Calculations on VMgO₃ (Cmcm, No. 63) (-2% uniaxial strain along [001]) with r2SCAN+SOC yield a magnetic moment of 0.2 μB/atom.
With LAK, we obtain for CuFr₂F₅ (P4/mmm, No. 123) a magnetic moment of 0.3 μB/atom.
Calculations on Al₅CoMo (P4/mmm, No. 123) with optB86b-vdW yield a magnetic moment of 0.1 μB/atom.
Calculations on Cd₃Co₂FeRh₃Sc₃ (Imm2, No. 44) with optB86b-vdW yield a magnetic moment of 0.2 μB/atom.
Calculations on NbTiY₂Ge₂ (P4̄m2, No. 115) (on the lattice of Sc2TiNbGe2) with WC yield a magnetic moment of 0.0 μB/atom.
Calculations on PtIrPr (Imma, No. 74) with MVS yield a magnetic moment of 0.8 μB/atom.
With LDA, we obtain for Fe₂O₅ (C2/m, No. 12) (on the lattice of Ru2O5) a magnetic moment of 0.7 μB/atom.
With PBEsol, we obtain for VBiTe (Pmn21) (remark: not the ground state) a magnetic moment of 0.7 μB/atom.
Calculations on FeReB₂ (Amm2, No. 38) with LDA yield a magnetic moment of 0.3 μB/atom.
Calculations on IrRuMnNb (F4̄3m, No. 216) (+1% biaxial strain in the (111) plane, other dimensions held) with HSE06 yield a magnetic moment of 1.2 μB/atom.
With rMS-RPBEl, we obtain for GaNi₂Pd (P4/mmm, No. 123) (on the lattice of PdNi2Al) a magnetic moment of 0.2 μB/atom.
Calculations on Ca2NiN2 (I4/mmm) with PBEsol (remark: doubtful: it relaxed to a cell whose proportions differ from the given one's by over 8%) yield a magnetic moment of 0.0 μB/atom.
With SCAN+rVV10, we obtain for NiCuTa (P6₃/mmc, No. 194) (on the lattice of TaIrNi) a magnetic moment of 0.0 μB/atom.
Calculations on FeAl2 (Fmmm) with r²SCAN (remark: doubtful) yield a magnetic moment of 0.0 μB/atom.
Calculations on La2MnO4 (I4/mmm) (at 16 GPa) with EV93 yield a magnetic moment of 0.0 μB/atom.
With PBEsol, we obtain for NdCsS₂ (R3̄m, No. 166) a magnetic moment of 0.8 μB/atom.
Calculations on CuNi (Pm3̄m, No. 221) (on the lattice of PdCu) with LDA yield a magnetic moment of 0.1 μB/atom.
With PBEsol, we obtain for CrBa₂SbSO₅ (I4mm, No. 107) a magnetic moment of 0.3 μB/atom.
With HSE12, we obtain for MnCuAs (P4/nmm, No. 129) (-1% biaxial strain in the (001) plane) (remark: not the ground state; doubtful: it relaxed to a cell whose proportions differ from the given one's by over 8%) a magnetic moment of 1.6 μB/atom.
With AM05+SOC, we obtain for CoPt (Pmma) (remark: not the ground state) a magnetic moment of 0.0 μB/atom. As measured, CoPt (tetragonal, P4/mmm) has a saturation moment per atom of 1.18 μB (low temperature).
With r²SCAN, we obtain for MnZnGe (I4/mmm) a magnetic moment of 0.8 μB/atom.
Calculations on CaZrCo2 (P4/mmm) (on the lattice of CaZrIr2) with rSCAN yield a magnetic moment of 0.3 μB/atom.
Calculations on chromium disulfide (Pa3̄, No. 205) with LDA yield a magnetic moment of 0.7 μB/atom.
With OFR2, we obtain for RuNa₂Br₆ (Fm3̄m, No. 225) a magnetic moment of 0.2 μB/atom.
Calculations on Bi₂SmO₄Cl (P4/mmm, No. 123) with HSEsol yield a magnetic moment of 0.6 μB/atom.
Calculations on YGdO₂F₂ (C2/m, No. 12) with PBEsol yield a magnetic moment of 1.2 μB/atom.
With LDA, we obtain for VSeBr (P2₁/m, No. 11) (at 4 GPa) (remark: doubtful: it relaxed to a cell whose proportions differ from the given one's by over 8%) a magnetic moment of 0.0 μB/atom.
With PBEsol, we obtain for CeTeH (P63/mmc) a magnetic moment of 0.3 μB/atom.
With PBEsol+SOC, we obtain for CaZnVO4 (Imma) a magnetic moment of 0.1 μB/atom.
With SOGGA, we obtain for MoNa₂Br₆ (R3̄, No. 148) a magnetic moment of 0.2 μB/atom.
With rSCAN, we obtain for manganese aluminum (Pm3̄m, No. 221) (+1.6% biaxial strain in the (110) plane, other dimensions held) a magnetic moment of 1.7 μB/atom.
With LDA (VWN), we obtain for InMn₃C (Pm3̄m, No. 221) a magnetic moment of 1.3 μB/atom.